Computed values

formula	system	functional	remark	O 1s binding energy shift without final-state effects, relative to the O average in the defect-free film [eV]	change in the atom's initial-state O 1s binding energy on introducing the defect [eV]
low-density a-InGaZnO<sub>4</sub> (ρ = 5.24 g/cm³)	O atom (bonded to 1 In, 2 Ga and 1 Zn; 3.64 Å from the defect) at an O vacancy (charge +2; the missing O was bonded to 2 In and 1 Zn; nearest metals In at 2.0 Å, In at 2.1 Å, Zn at 2.3 Å, Ga at 3.1 Å and Zn at 3.2 Å)	r2SCAN meta-GGA	not checked against measurements; a learned potential made the glass; includes a lasting rearrangement of the glass; without the cell's charged background, about 0.2 eV higher per unit of positive charge; with the core hole its sign may differ	0.07	0.27
amorphous InGaZnO_x (In/Ga/Zn molar ratio 2/1/1)	O atom (bonded to 2 In and 2 Zn; 3.63 Å from the defect) at an O vacancy (charge 0; the missing O was bonded to 2 In and 2 Zn; nearest metals In at 1.3 Å, In at 1.8 Å, Zn at 2.3 Å, Zn at 2.7 Å and Ga at 3.5 Å)	r2SCAN meta-GGA	not checked against measurements; a learned potential made the glass; includes a lasting rearrangement of the glass; with the core hole its sign may differ	0.15	-0.03
amorphous Ga-Zn oxide (Ga:Zn = 1:1)	O atom (bonded to 2 Ga and 2 Zn; to 2 Ga and 1 Zn without the defect; 2.60 Å from the defect) at interstitial H (charge -1; as H on metal; nearest metals Zn at 1.6 Å, Zn at 1.9 Å, Ga at 2.2 Å, Ga at 3.0 Å and Ga at 3.1 Å)	r2SCAN meta-GGA	not checked against measurements; a learned potential made the glass; usually not the lowest form at this charge; without the cell's charged background, about 0.2 eV higher per unit of positive charge; with the core hole its sign may differ	0.38	-0.17
amorphous In-Ga-Zn oxide (In:Ga:Zn = 3:1:2)	O atom (bonded to 1 In and 2 Ga; 2.85 Å from the defect) at an O vacancy holding two H (charge 0; as two H on metals; the missing O was bonded to 1 In, 1 Ga and 2 Zn; nearest metals Zn at 1.9 Å, Ga at 1.9 Å, Zn at 2.2 Å, In at 2.8 Å and Ga at 3.4 Å)	r2SCAN meta-GGA	not checked against measurements; a learned potential made the glass; with the core hole its sign may differ	0.16	-0.20
amorphous InGaZnO_x (In/Ga/Zn molar ratio 4/1/1)	O atom (bonded to 2 In and 2 Ga; 2.94 Å from the defect) at an O vacancy holding one H (charge +1; as H on metal; the missing O was bonded to 3 In and 1 Ga; nearest metals In at 2.2 Å, In at 2.3 Å, Zn at 2.8 Å, In at 2.8 Å and Ga at 3.3 Å)	r2SCAN meta-GGA	not checked against measurements; a learned potential made the glass; without the cell's charged background, about 0.2 eV higher per unit of positive charge; with the core hole its sign may differ	0.36	0.01
amorphous In-Ga-Zn oxide (In:Ga:Zn = 3:2:1)	O atom (bonded to 3 In and 1 Ga; to 2 In and 1 Ga without the defect; 3.58 Å from the defect) at interstitial H (charge -1; as H on metal; nearest metals Ga at 1.8 Å, In at 2.0 Å, Zn at 2.4 Å, In at 2.5 Å and Ga at 2.8 Å)	r2SCAN meta-GGA	not checked against measurements; a learned potential made the glass; usually not the lowest form at this charge; includes a lasting rearrangement of the glass; without the cell's charged background, about 0.2 eV higher per unit of positive charge; with the core hole its sign may differ	-0.06	-0.25
amorphous InGaZnO_x (In/Ga/Zn molar ratio 2/1/2)	O atom (neighbours Zn at 1.96 Å (which has 4 O), In at 2.08 Å (5 O), In at 2.09 Å (6 O); 3.01 Å from the defect) at an O vacancy (charge 0; the missing O was bonded to 1 In and 2 Ga; nearest metals Ga at 1.6 Å, Ga at 1.6 Å, In at 2.7 Å, Ga at 3.2 Å and Zn at 3.3 Å)	r2SCAN meta-GGA	not checked against measurements; a learned potential made the glass; with the core hole its sign may differ	-0.32	-0.33
amorphous In-Ga-Zn oxide (In:Ga:Zn = 2:3:1)	O atom (bonded to 2 Ga and 1 Zn; 3.07 Å from the defect) (the lower in shift of 2 such) at an O vacancy holding one H (charge +1; as H on metal; the missing O was bonded to 1 In and 2 Ga; nearest metals Ga at 1.8 Å, In at 2.2 Å, Ga at 2.9 Å, Ga at 3.4 Å and Ga at 3.6 Å)	r2SCAN meta-GGA	not checked against measurements; a learned potential made the glass; includes a lasting rearrangement of the glass; without the cell's charged background, about 0.2 eV higher per unit of positive charge; with the core hole its sign may differ	-0.42	-0.06
non-crystalline Ga-Zn oxide of metal composition Ga:Zn = 1:5	O atom (neighbours Zn at 1.89 Å (which has 3 O), Zn at 1.98 Å (4 O), Zn at 2.06 Å (4 O), Zn at 2.17 Å (3 O); 3.3 Å from the defect) at an O vacancy holding one H (charge -1; as H on metal; the missing O was bonded to 4 Zn; nearest metals Zn at 1.7 Å, Zn at 2.1 Å, Zn at 2.2 Å, Zn at 2.7 Å and Ga at 3.1 Å)	r2SCAN meta-GGA	not checked against measurements; a learned potential made the glass; it may ionize in a larger cell; metals trap two of the electrons, and in HSE06 such forms are almost never as stable as charge +1; without the cell's charged background, about 0.2 eV higher per unit of positive charge; with the core hole its sign may differ	0.03	-0.59
amorphous InGaZnO_x (In/Ga/Zn molar ratio 2/1/3)	O atom (bonded to 2 Ga and 1 Zn; 3.89 Å from the defect) at an O vacancy holding two H (charge +2; as one H on metal and a hydroxyl; the missing O was bonded to 1 In and 3 Zn; nearest metals Zn at 1.7 Å, Zn at 2.2 Å, Zn at 2.2 Å, In at 2.5 Å and Zn at 3.0 Å)	r2SCAN meta-GGA	not checked against measurements; a learned potential made the glass; without the cell's charged background, about 0.2 eV higher per unit of positive charge; with the core hole its sign may differ	0.21	0.15
amorphous InGaZnO_x (In/Ga/Zn molar ratio 1/1/2)	O atom (bonded to 3 In and 1 Zn; 3.08 Å from the defect) at an O vacancy (charge 0; the missing O was bonded to 1 In and 2 Zn; nearest metals In at 1.8 Å, Zn at 1.8 Å, Zn at 2.2 Å, Zn at 2.8 Å and In at 3.4 Å)	r2SCAN meta-GGA	not checked against measurements; a learned potential made the glass; with the core hole its sign may differ	-0.27	-0.12
non-crystalline In-Zn oxide of metal composition In:Zn = 1:2	O atom (bonded to 2 In and 2 Zn; 2.83 Å from the defect) at interstitial H (charge +1; as a hydroxyl; nearest metals Zn at 2.5 Å, Zn at 2.6 Å, In at 2.6 Å, In at 2.6 Å and Zn at 2.8 Å)	r2SCAN meta-GGA	not checked against measurements; a learned potential made the glass; without the cell's charged background, about 0.2 eV higher per unit of positive charge; with the core hole its sign may differ	0.25	0.18
non-crystalline In-Ga oxide of metal composition In:Ga = 3:1	O atom (of a hydroxyl; neighbours Ga at 1.86 Å (which has 4 O), In at 2.19 Å (6 O); H at 0.992 Å; 0.99 Å from the defect) at an O vacancy holding two H (charge +2; as one H on metal and a hydroxyl; the missing O was bonded to 1 In and 2 Ga; nearest metals Ga at 1.7 Å, Ga at 2.2 Å, In at 2.4 Å, In at 3.2 Å and Ga at 3.4 Å)	r2SCAN meta-GGA	not checked against measurements; a learned potential made the glass; includes a lasting rearrangement of the glass; without the cell's charged background, about 0.2 eV higher per unit of positive charge; with the core hole its sign may differ	0.93	0.52
non-crystalline In-Ga oxide of metal composition In:Ga = 1:1	O atom (bonded to 2 In and 1 Ga; 3.33 Å from the defect) at an O vacancy (charge 0; the missing O was bonded to 2 In and 1 Ga; nearest metals Ga at 1.7 Å, In at 1.9 Å, In at 2.0 Å, Ga at 3.7 Å and In at 3.7 Å)	r2SCAN meta-GGA	not checked against measurements; a learned potential made the glass; the structure isn't a minimum in HSE06; with the core hole its sign may differ	0.18	0.07
amorphous InGaZnO_x (In/Ga/Zn molar ratio 1/2/1)	O atom (of a hydroxyl; neighbours Ga at 1.93 Å (which has 5 O), In at 2.33 Å (4 O); H at 0.975 Å; 0.98 Å from the defect) at interstitial H (charge -1; as a hydroxyl; nearest metals Ga at 2.5 Å, Ga at 2.6 Å, Zn at 2.6 Å, In at 2.8 Å and Ga at 2.8 Å)	r2SCAN meta-GGA	not checked against measurements; a learned potential made the glass; it may ionize in a larger cell; metals trap two of the electrons, and in HSE06 such forms are almost never as stable as charge +1; without the cell's charged background, about 0.2 eV higher per unit of positive charge; with the core hole its sign may differ	-0.35	-0.05
amorphous InGaZnO_x (In/Ga/Zn molar ratio 10/1/1)	O atom (bonded to 4 In; 3.15 Å from the defect) at an O vacancy (charge 0; the missing O was bonded to 3 In; nearest metals In at 1.8 Å, In at 1.8 Å, In at 3.0 Å, In at 3.2 Å and In at 3.5 Å)	r2SCAN meta-GGA	not checked against measurements; a learned potential made the glass; with the core hole its sign may differ	-0.08	-0.06